crystal  space group  case  functional  remark  result
La2MgPbO5  #71  -  PBEsol+D3  -  harmonic mean of the directional hole effective masses 0.882 m₀
Ti2N2O  P-3m1  -  r²SCAN  -  harmonic mean of the directional hole effective masses 0.292 m₀
Al4N3P  #8  -  r²SCAN  -  harmonic mean of the directional hole effective masses 0.401 m₀; median of the optical transition energies 7.255 eV
Zr3Hf3Y4O18  #8  under 5 GPa  MS2  doubtful  harmonic mean of the directional hole effective masses 1.297 m₀
CdMgRb2F6  #225  (001) biaxial strain, ε = +2%  GGA-PBEsol  doubtful: two programs disagree under PBEsol  harmonic mean of the directional hole effective masses 7.422 m₀
SnIn4Se4  #205  -  r²SCAN  -  harmonic mean of the directional hole effective masses 0.366 m₀
LuBaTe2H  #123  -  GGA-PBEsol  -  harmonic mean of the directional hole effective masses 0.336 m₀; G_VRH 26.99 GPa; Hill-averaged Young's modulus 67.40 GPa; elastic stiffness coefficient c11 116.7 GPa; elastic stiffness coefficient c12 23.72 GPa
C4Cl2F6Te  #15  -  r2SCAN+D3(BJ)  doubtful  harmonic mean of the directional hole effective masses 3.055 m₀
Xe  #225  under 4 GPa  GAM  -  harmonic mean of the directional hole effective masses 0.849 m₀
AlAg2BSe4  #82  -  GGA-PBEsol  doubtful  harmonic mean of the directional hole effective masses 0.704 m₀
Pb6SSeTe4  #8  -  SCAN+rVV10  -  harmonic mean of the directional hole effective masses 0.177 m₀
C4H8N2O2Se  P-1  +1% biaxial strain in the (010) plane, other dimensions held  rVV10  doubtful  harmonic mean of the directional hole effective masses 3.538 m₀
C4H7BrINTe2  #9  under 3 GPa  LDA  -  harmonic mean of the directional hole effective masses 2.485 m₀
YCuSn2S4  P2/m  -  GGA-PBEsol  doubtful: the gap is so narrow that the bands may be inverted  harmonic mean of the directional hole effective masses 0.350 m₀
Sn2PbSrO6  #121  (100) biaxial strain, ε = -1.5%  LDA  -  harmonic mean of the directional hole effective masses 1.488 m₀
gamma-TeO2  #19  -  GLLB-SC  -  harmonic mean of the directional hole effective masses 3.874 m₀